{"formula": "OsRu3Se4Te4", "sg": "C2/m, #12", "xc": "r2SCAN", "energy of mixing from OsTeSe and RuTeSe in the P2/m structure [meV/atom]": -0.758}
{"formula": "Mg2TiO4 (dimagnesium titanate)", "sg": "Pbam, #55", "case": "Nb atom occupying a Ti lattice site (Nb(Ti)), 1 in 4", "xc": "r²SCAN+D3(BJ)", "remark": "doubtful", "net spin moment of the cell [μB]": 1}